Computed values

We ran HSE06 on a N-on-O substitution neighboring a N-on-O substitution in polar orthorhombic HfO2 (space group Pca2_1) (+1 charge state, spin-1/2, at O sites with 3 and 3 Hf neighbors at average distances of 2.10 and 2.10 Å respectively, near-C1 symmetry) (remark: the electron may be partly the host's own) and found that its combined contribution of all hafnium atoms to the net spin magnetisation is 0.07 electrons, its combined contribution of all nitrogen atoms to the net spin magnetisation is 0.85 electrons and its combined contribution of all oxygen atoms to the net spin magnetisation is 0.08 electrons.